r²SCAN gives Zr6RuAs2 (P-62m) a net magnetic moment μ of 0.0 μB/atom. PBEsol gives Mo2CH (#141) a net magnetic moment μ of 0.0 μB/atom. r²SCAN predicts that HLiPd2 (#164) has a net magnetic moment μ of 0.0 μB/atom. r²SCAN predicts that NiPb (P63/mmc) has a net magnetic moment μ of 0.0 μB/atom. r²SCAN gives BaPr2ZnS5 (I4/mcm) (remark: 4f moments left out) a net magnetic moment μ of 0.0 μB/atom. r²SCAN predicts that BaCsF3 (#161) has a net magnetic moment μ of 0.0 μB/atom. HSE06+D3 predicts that alpha-HIO3 has a net magnetic moment μ of 0.0 μB/atom. rev-vdW-DF2 predicts that CClF3 (#36) has a net magnetic moment μ of 0.0 μB/atom. r²SCAN predicts that Ca8PSr (#164) has a net magnetic moment μ of 0.1 μB/atom. r²SCAN predicts that Pd2CuSb (Fm-3m) has a net magnetic moment μ of 0.0 μB/atom. r²SCAN predicts that LiNSr (#62) has a net magnetic moment μ of 0.0 μB/atom. HSE06 predicts that KTl2InF6 (Fm-3m) has a net magnetic moment μ of 0.0 μB/atom. r²SCAN predicts that Al2Ca2SiZn (#187) has a net magnetic moment μ of 0.0 μB/atom. r²SCAN gives Li2PdAs (Fm-3m) a net magnetic moment μ of 0.0 μB/atom. PBEsol gives MgZnGa (P63mc) a net magnetic moment μ of 0.0 μB/atom. r²SCAN gives Au2Li (#71) a net magnetic moment μ of 0.0 μB/atom. r²SCAN predicts that Hg3Tl7 (#186) has a net magnetic moment μ of 0.0 μB/atom. r²SCAN predicts that As2K2O6Ti (#166) has a net magnetic moment μ of 0.0 μB/atom. r²SCAN predicts that N3NbS3Ta2 (#2) has a net magnetic moment μ of 0.0 μB/atom. HSE06+D3 gives AgGaHgTe3 (#20) a net magnetic moment μ of 0.0 μB/atom. r2SCAN+rVV10 predicts that K2S4Se (#12) has a net magnetic moment μ of 0.0 μB/atom. r²SCAN predicts that FeRuOs4 (P-6m2) has a net magnetic moment μ of 0.0 μB/atom. optB86b-vdW gives GeSb2Te4 (#160) a net magnetic moment μ of 0.0 μB/atom. r2SCAN+rVV10 predicts that PdS2Se2Zr (#166) has a net magnetic moment μ of 0.0 μB/atom.